When the band of the O-H stretch of OH bonded to Hf (the 2nd highest in wavenumber of 3 such; one mode per cell) at the reacting site after the step O-Hf(NEtMe)(OH)2* + H2O → O-Hf(OH)3* + HNEtMe (earlier: Hf(NEtMe)4 binds at O-H and loses NEtMe as HNEtMe, then H2O replaces the grafted group's NEtMe with OH, releasing HNEtMe (twice)) on α-cristobalite SiO2(101) with 4.9 single silanols per nm² (1.6 nm² cell) is calculated with r2SCAN+rVV10 (remark: such values missed their lab check in r2SCAN+rVV10; the product may have lower forms), the wave number (harmonic) is 3854 1/cm, the fundamental frequency in the Morse oscillator model is 3668 1/cm and the harmonic vibrational frequency upon H-to-D isotopic substitution is 2807 1/cm.